{"formula": "Ti2GaN MAX phase", "case": "neutral vacant Ga site (VGa)", "xc": "r2SCAN with the RPA's correction", "formation energy of a neutral Ga vacancy including the random phase approximation correction [eV]": 2.94}